## InGaZnO4 in a low-density amorphous state at 4.75 g/cm³, O atom (bonded to 1 In and 2 Zn at 1.92 to 2.04 Å), undefected host, quenched structure no. 1
HSE06 on r2SCAN geometries results
remark: such values missed their lab check; a learned potential made the glass
quadrupole coupling C_Q of ¹⁷O: -4.00 MHz